Simulation summary

formula  case  theory  remark  result
nonpolar o-phase (Pbcn) HfO2 (111) film with 5 layers of metal ions and vacuum on both sides  indexed with a = 4.9 Å, b = 5.7 Å, c = 5.2 Å, slab cell relaxed in plane, per-area values normalized to the as-cut area, no adsorbates  r2SCAN+rVV10  not checked against measurements; the film left that phase as it relaxed, and what it became depends on the search  excess energy per surface area (mean of both faces, relative to the crystal) 1.284 J/m²; energy relative to the bulk monoclinic (P21/c) phase 505.8 meV per cation; magnitude of the difference between its faces' vacuum levels 0.01 eV
a free-standing (100) film of 8 cation layers cut from tetragonal (P42/nmc) Hf0.5Zr0.5O2  indexed on a 3.6 × 3.6 × 5.2 Å cell, Hf and Zr in alternate planes, with 1 × (O replaced by NH) on each face per 37 Å² cell  r2SCAN+rVV10  not checked against measurements; the film left that phase as it relaxed, and what it became depends on the search  excess energy per surface area (mean of both faces, relative to the crystal and free NH3 and H2O at 0 K) 2.122 J/m²; energy relative to the bulk monoclinic (P21/c) phase and free NH3 and H2O at 0 K 708.7 meV per cation
a free-standing (111) film of 10 cation layers cut from polar orthorhombic (Pca21) ZrO2  polar axis c, bare  PBEsol on r2SCAN+rVV10 geometries  not checked against measurements; includes the effect of the field from its faces' net charge  excess energy per surface area (mean of both faces, relative to the crystal) 1.437 J/m²; energy relative to the bulk monoclinic (P21/c) phase 257.5 meV per cation